DFT results

compound  symmetry  system  theory  remark  result  experimental value
diamond-cubic Ge  Fd-3m  (111) surface, 9.8 Å film, hydrogen-capped  DFT-PBEsol  -  electron affinity (EA) 4.02 eV  -
In2SbBi  P4mm  Sn substituting for Sb, 25% Sn  revPBE  -  D(E) averaged from about 0.4 eV below to about 0.4 eV above EF 0.412 states/eV per atom  -
PbPdSr₄ (1 0 0) surface  Pmn2₁, No. 31  10.7 Å film  DFT-r2SCAN  -  vacuum work function 2.57 eV  -
rock-salt TiN  Fm-3m  -  GFN1-xTB (tight binding)  -  polycrystalline longitudinal sound velocity 8.187 km s⁻¹; speed of sound (shear waves, polycrystal) 4.302 km s⁻¹; θD from the mean sound velocity 684.3 K  longitudinal speed of sound 9.4 km/s (Brillouin scattering), transverse speed of sound 5.72 km/s (Brillouin scattering), Debye temperature 650 K
AgSb  P4/mmm, No. 123  -  DFT-PBE  -  bulk modulus K 67 GPa  -
RuGe  Pm3̄m, No. 221  -  DFT-r2SCAN  -  polycrystalline longitudinal sound velocity 5.607 km s⁻¹; speed of sound (shear waves, polycrystal) 2.676 km s⁻¹; θD from the mean sound velocity 375.0 K  -
metacinnabar (HgS)  -  -  AM05  -  bulk modulus K 58 GPa  HgS (α (cinnabar), P3121): bulk modulus 19.4 GPa (298 K)
Zr₂Ag (0 0 1) surface  I4/mmm, No. 139  6.1 Å film  EAM (force field)  -  surface energy γ 1.95 J/m²  -
TiMo2RuN2  Imm2  (100) surface, 6.3 Å film  DFT-PBEsol  -  vacuum work function 4.13 eV  -
CoTi (1 1 0) surface  Pm3̄m, No. 221  16.6 Å film  DFT (LDA)  doubtful: it includes the strain energy of another functional's geometry  surface energy γ 2.12 J/m²  -
ZrHf₂S₂Se₄  Cm, No. 8  atomically thin sheet, 2 layers  r2SCAN+rVV10  doubtful  electron affinity (EA) 5.10 eV  -
Bi₂Se₃ (0 1 0) surface  Pnma, No. 62  6.2 Å film  DFT (LDA)  -  electron affinity (EA) 3.88 eV  -